* Pd3Ni3Ge2Si [P-62m], (10-10) surface, 21.5 Å film: GGA-PBEsol WF 4.74 eV
* PdCuAsO(100) surface [#129], 7.8 Å slab: LDA WF 5.30 eV
* Y2GaTe(001) surface [#63], 10.3 Å slab: r²SCAN WF 3.03 eV
* La3Au4Sn2(010) surface [#12], 4.7 Å slab: HSE03 WF 4.01 eV
* Ba2IrNiZn6(11-20) surface [#166], 6.6 Å slab: LDA WF 2.83 eV
* Ta2Nb2CN3(11-20) surface [#164], 7.7 Å slab: r²SCAN+SOC WF 4.04 eV
* Sc3AgAl3Ge2 [P-62m], (10-10) surface, 11.7 Å film: LDA WF 3.43 eV
* Ti7Rh(010) surface [#71], 11.2 Å slab: HSE06 WF 4.52 eV
* SbP [#2], two-dimensional structure, 1-layer: r²SCAN (remark: doubtful) WF 4.55 eV
* Rb2CuCl2Br2(110) surface [#64], 9.8 Å slab: GGA-PBEsol (remark: doubtful: the run may have ended in a false, metastable or unconverged electronic or spin state) WF 5.28 eV
* TaNbC(11-20) surface [#156], 4.7 Å slab: GGA-PBEsol WF 3.57 eV
* LuFe4Ge2, (100) film, about 10 Å thick: HSE06 (remark: doubtful) WF 4.52 eV
* TiAl6(100) surface [#12], 14.2 Å slab: WC WF 3.71 eV
* MnAl2Ge(001) surface [#63], 7.9 Å slab: HSE06 (remark: doubtful) WF 4.20 eV
* Hf3TiIn(001) surface [#63], 8.7 Å slab: r²SCAN WF 3.99 eV
* Ti3W4(0001) surface [#166], 19.0 Å slab: HSE06 WF 4.44 eV
* MgScGa(10-10) surface [#189], 6.0 Å slab: SG4 WF 3.09 eV
* ScGe3 [Cmcm], (001) surface, 7.6 Å film: r²SCAN+SOC WF 4.38 eV
* GeSi6C(11-20) surface [#160], 7.4 Å slab: r²SCAN WF 5.06 eV
* BaCu2Si [Pmmn], (010) surface, 13.1 Å film: GGA-PBEsol WF 3.27 eV
* CoPdNi2(100) surface [#119], 5.4 Å slab: rMS-RPBEl WF 4.54 eV
* KMnTe2(100) surface [#119], 4.3 Å slab: r²SCAN WF 5.00 eV
* SrCu2In5(001) surface [#12], 8.1 Å slab: BEEF-vdW WF 4.23 eV
* AuAg4(110) surface [#87], 9.1 Å slab: GGA-PBEsol WF 4.33 eV